Simulation summary

Within r2SCAN+U+rVV10, monoclinic TiMgTlCl$_{6}$ in Cc is found to have a size of the spin moment per titanium atom with spin-orbit interaction included of 0.84 Bohr magnetons and a total spin moment (SOC included) of 1.00 μB per formula unit. Within r2SCAN, orthorhombic BiY$_{3}$O$_{7}$ in Cmcm is found to have an average QTAIM charge of Y of 2.26 e, an average QTAIM charge of Bi of 2.64 e and an average QTAIM charge of O of -1.35 e. Within r2SCAN, orthorhombic PtRhGe$_{2}$ in Pmn2$_{1}$ is found to have a N(E$_{F}$) with SOC of 0.14 per eV per atom. Within r2SCAN+U+rVV10, Cs2SnVCl6 in Fm-3m is found to have a VB1–VB2 splitting in the spin channel of the VBM of 0.00 eV. Hf2Ni9Zn in P4/mmm was studied in r2SCAN, where its magnetic moment equals 0.11 μB/atom. tetragonal ordered Hf$_{0.2}$Zr$_{0.8}$N in I4/m was studied in r2SCAN, where its incompressibility equals 267 GPa. RbNiPdF6 in C2 was studied in r2SCAN+U, where its hole effective mass along a equals 7.2 m_0. tetragonal CrYO$_{4}$ in I4$_{1}$/a was studied in HSE06, where its maximum absolute local magnetic moment on Cr (atomic-sphere integration) equals 0.80 Bohr magnetons. Within r2SCAN+U, triclinic V$_{2}$HfCeO$_{6}$ in P1 is found to have a size of the spin moment per cerium atom with spin-orbit interaction included of 0.89 Bohr magnetons. Within r2SCAN+SOC, BaZnF6 in R-3m is found to have a MAE density of -0.012 MJ/m³ and a magnetic anisotropy energy (MAE) of -0.0085 meV per magnetic atom. Within r2SCAN, θ-Al2O3 in C2/m is found to have a number of 3p electrons per aluminum atom in filled states of 0.7, an occupied Al 3p band centre relative to the VBM of -3.98 eV, a number of 2p electrons per oxygen atom in filled states of 5.2 and an occupied O 2p band centre relative to the VBM of -2.91 eV. triclinic C$_{12}$H$_{28}$N$_{2}$O$_{4}$Pd in P$\bar{1}$ was studied in r2SCAN+SOC, where its r²SCAN bandgap including SOC equals 3.14 eV.